## DyNi2Ga (Pmma)
r²SCAN results
remark: 4f moments left out
magnetic moment: 0.00 μB per atom

## Y6MnTe2 (P-62m)
r²SCAN results
magnetic moment: 0.07 μB per atom

## BaLaMgRuO6 (Pc)
r²SCAN results
magnetic moment: 0.00 μB per atom

## MgCoF6 (R-3)
r2SCAN+U results
remark: the magnetic order is undecided
magnetic moment: 0.00 μB per atom

## kesterite Cu2ZnSnSe4 (I-4)
HSE06 results
magnetic moment: 0.00 μB per atom

## CaGd2O4 (Pnma)
r²SCAN results
magnetic moment: 0.00 μB per atom

## CaCuSF (P4/nmm)
HSE06 results
magnetic moment: 0.00 μB per atom

## ZrNbTe4 (C2/m)
rev-vdW-DF2 results
magnetic moment: 0.00 μB per atom

## KTi4Se8 (R-3m)
r2SCAN+rVV10 results
magnetic moment: 0.04 μB per atom

## Er2Ir3Si (R-3m)
r²SCAN results
remark: 4f moments left out
magnetic moment: 0.00 μB per atom

## AgCrSnSe2S2 (Imm2)
r²SCAN results
magnetic moment: 0.00 μB per atom

## Hf2NbSn (Cmcm)
r²SCAN results
magnetic moment: 0.00 μB per atom